First-principles data

PBEsol run on HfZr2Cu intermetallic (P4/mmm, tetragonal) (remark: without LO-TO splitting) finished: highest optical phonon frequency at Γ = 181 1/cm
r2SCAN+D3(BJ)-ATM run on K5LiO2Po (P4/mmm, tetragonal) finished: lowest zone-center optical phonon frequency (negative if imaginary) = 69.54 1/cm, orientationally averaged electronic relative permittivity εr,∞ = 3.327, static refractive index n(0) averaged over directions = 1.824
PBEsol run on PbTi2SnO6 (lead titanium tin oxide) (Amm2, orthorhombic), +1.2% biaxial strain in the (001) plane finished: lowest zone-center optical phonon frequency (negative if imaginary) = 60.60 1/cm
r²SCAN run on Li4CdN2 (lithium cadmium nitride) (R-3m, rhombohedral) finished: theoretical E_gap = 0.94 eV
HSE06 run on ordered Zr0.25Ti0.75S1.75Se0.25 (P3m1, trigonal), on the lattice of ZrSn3S7Se finished: theoretical min. direct gap = 0.860 eV
PBEsol run on ordered Mg0.25Hg0.75S0.5Te0.5 (R3m, rhombohedral), +1% biaxial strain in the (0001) plane finished: average volume per atom = 29.8 A^3/atom
LDA run on MgCu2SiSe4 (Pmn21), +4.5% shear strain between [010] and [100] finished: theoretical min. direct gap = 0.748 eV
r²SCAN run on V6Ga2C (vanadium gallium carbide) (Immm, orthorhombic) finished: average volume per atom = 12.7 A^3/atom
r2SCAN+rVV10 run on ScNiAl intermetallic (P-62m, hexagonal) finished: average volume per atom = 15.6 A^3/atom
HSE06 run on Pd2In3 (P-3m1) finished: average volume per atom = 20.0 A^3/atom
MACE-MPA-0 (machine-learned potential) run on Ti3Fe intermetallic (Immm, orthorhombic) (remark: without LO-TO splitting) finished: highest optical phonon frequency at Γ = 238 1/cm
LDA run on WMoAl2 (Pmmm) finished: electronic density of states near the Fermi level (within about 0.2 eV) = 0.618 states/eV per atom
rev-vdW-DF2 run on AlGaPBi (Cc, monoclinic) (remark: doubtful: it includes the strain energy of another functional's geometry) finished: E_mix (ref. Al2PBi and Ga2PBi, both I-42d) = 2.765 meV/atom
LDA run on SrInCuS3 (strontium indium copper sulfide) (Cmcm, orthorhombic) finished: lowest zone-center optical phonon frequency (negative if imaginary) = 46.95 1/cm
PBEsol run on ordered Sr1.5Ca0.5NBr (Pm, monoclinic) finished: formation energy per atom = -1.45 eV per atom
PBEsol run on MgB2GeO6 (R-3, rhombohedral) finished: average volume per atom = 8.7 A^3/atom